When AlMe2(OiPr) adsorbed on fluorinated bixbyite Y2O3(111), with 3.1 bridging F per nm² (coverage 0.52 per nm², intact) is calculated with r2SCAN+rVV10 (remark: not checked against measurements; counts from the monomer, though the vapour can be largely dimers), the adsorption energy (negative if bound) is -3.40 eV.
We ran r2SCAN meta-GGA on an O atom (bonded to 3 In at 2.07 to 2.09 Å) in amorphous In-Ga oxide (In:Ga = 1:5) (defect-free, quenched sample 3) (remark: such values missed their lab check; a learned potential made the glass) and found that its quadrupole coupling C_Q of ¹⁷O is 4.34 MHz and its field-gradient asymmetry η is 0.20.
When an N atom (bonded to 2 C and Hf, and to Zr of the surface; one of 2 alike) of intact adsorbed Hf(NMe2)4 on hydroxylated m-ZrO2(-111) at a bridging OH coverage of 4.5 nm⁻² (adsorbed at a surface density of 0.75 × 10¹⁴ per cm²) is calculated with r2SCAN+rVV10 (remark: a bond of the surface opens), the bond length N-C is 1.47 Å, the bond length N-Hf is 2.32 Å, the bond length N-Zr (to the surface) is 2.43 Å and the height above the adsorbate-free surface's top heavy atom is 1.3 Å.
We ran LDA on r2SCAN+rVV10 geometries on the TiN/o-Hf0.5Zr0.5O2/TiN stack in short circuit ((001)-oriented Pca2_1 film, Ti-terminated (111) electrodes) (t = 8 cation planes, cation-ordered alloy, rock-salt TiN strained to lattice-match the film, sharp single-domain model, P measured from the cubic fluorite phase, Pt substituted for the electrode metal in its first plane at the top interface, P directed away from the top interface) (remark: the same calculation in HSE06 missed its lab check; an electrode reconstructed; the film became distorted at an interface) and found that its electron barrier (interface that the polarization points away from) is 2.27 eV, its electron barrier (interface that the polarization points toward) is 0.41 eV, its hole barrier (interface that the polarization points away from) is 1.69 eV and its hole barrier (interface that the polarization points toward) is 3.55 eV.
We ran optB88-vdW//rev-vdW-DF2 on the reaction AlH(CH3)2* → AlH(CH3)* + CH3* on Al-terminated γ-TiAl(110) precovered with 7.3 I per nm² (1.37 nm² cell) (remark: the same calculation in rev-vdW-DF2 missed its lab check on clean surfaces' barriers; the layer has a lower arrangement that the search missed; the barrier may be too high, as the path starts above the reactants' lowest state; the surface itself rearranges; counts from the reactant's rearranged layer; the top may be too high, as its layer is in a higher form than the reactant's; the search may have missed a lower arrangement of the layer; may include a further rebuilding of the surface; any barrier to entering the layer is left out; no saddle was found on the path) and found that its energy of the proposed path's top relative to the gas-phase reactant is 0.32 eV.
When the reaction I* + H* → HI(g) (recombinative desorption) at the two atoms of one dimer (Ge-I and Ge-H) on otherwise hydrogen-terminated Ge(001) 2x1 surface (2.56 nm² surface cell) is calculated with r2SCAN+rVV10 (remark: not checked against measurements), the reaction energy (to the separated products) is 2.43 eV.
When SiH(CH3)3* → SiH(CH3)2* + CH3* on Ir(111) precovered with 7.8 Si atoms/nm² (surface cell area 1.03 nm²) is calculated with harmonic transition-state theory on rev-vdW-DF2 (remark: this method missed its lab check on clean surfaces' barriers; may be too fast, as any rise to the separated fragments isn't counted), the log10 of the forward rate constant in s⁻¹ (200 °C) is -0.9, the log10 of the forward rate constant in s⁻¹ (300 °C) is 1.4, the log10 of the forward rate constant in s⁻¹ (400 °C) is 3.0 and the log10 of the reaction probability per collision from the gas (300 °C) is -10.8.
When Co on Si's site in Si2N2O (space group Cmc21) (net spin 4 μB at charge -1 and 3 μB at charge -2) is calculated with r2SCAN meta-GGA (remark: such values missed their lab check), the emission width at 0 K (electron capture at charge -1) is 0.55 eV and the emission width at 0 K (hole capture at charge -2) is 0.55 eV.
We ran transition-state theory with Eckart tunneling on ωB97M-V//ωB97X-D3(BJ) on the gas-phase addition OsO4 + GeH4 → OsO2(GeH3O)(OH) (remark: not checked against measurements; may be far slower at low pressure) and found that its log10 of the rate constant in cm³ molecule⁻¹ s⁻¹ (100 °C, high-pressure limit) is -22.2, its log10 of the rate constant in cm³ molecule⁻¹ s⁻¹ (200 °C, high-pressure limit) is -20.1, its log10 of the rate constant in cm³ molecule⁻¹ s⁻¹ (300 °C, high-pressure limit) is -18.7 and its log10 of the rate constant in cm³ molecule⁻¹ s⁻¹ (400 °C, high-pressure limit) is -17.7.
When the Ni-B pair (Ni on Cu's site and interstitial B) in copper (space group No. 225) (separated by 3.13 Å, 3 host atoms adjacent to both, 6 Cu around B, 108-site supercell) is calculated with r2SCAN meta-GGA, the change in the relaxation volume on pairing is 0.0 Å³, the largest displacement of a host atom is 0.16 Å, the Bader charge of Ni is -0.04 e, the shortest Ni-Cu distance is 2.50 Å, the displacement of Ni off the lattice site is 0.03 Å and the Bader charge of B is -0.24 e.
We ran r2SCAN with HSE06 band edges on a substitutional potassium impurity at the lanthanum site in hexagonal lanthanum oxide (space group No. 164) (each chemical potential set to the energy per atom of the pure element) (remark: not checked against measurements) and found that its formation energy with Fermi level in mid gap is 5.33 eV and its most stable charge with Fermi level in mid gap is -2 e.
We ran r2SCAN+rVV10 on the reaction CoCp(CO)2 → Co(C5H5)(CO)* + CO (neutral ligand's displacement) on monoclinic HfO2(-111) ALD starting surface with 2.3 terminal hydroxyls and 2.3 bridging hydroxyls (OH) per nm² (1.31 nm² surface cell) (remark: not checked against measurements) and found that its adsorption energy before reaction (negative if bound) is -1.06 eV, its reaction energy (from the separated reactants to the separated products) is 0.71 eV, its reaction energy (from the separated reactants to the separated products, at the best site found) is 0.49 eV, its reaction energy (from the separated reactants to the adsorbed products, before desorption) is 0.04 eV and its desorption energy of the gaseous product is 0.67 eV.